{"compound": "short-circuited Ru(0001)/Pca2_1-ZrO2(111)/Ru(0001) heterostructure", "system": "6 cation planes thick, hcp Ru strained to fit the film, abrupt single-domain model, polarization counted from cubic fluorite, with 1 O removed for each outermost cation at its top interface, polarized away from the top interface", "method": "PBEsol on r²SCAN+rVV10 geometries", "remark": "not checked against measurements; includes any change in the interface's reconstruction", "energy of the oxygen-poor interface relative to the stoichiometric one (uncorrected, chemical potential set by O2 at 0 K) [eV per O removed]": 3.81}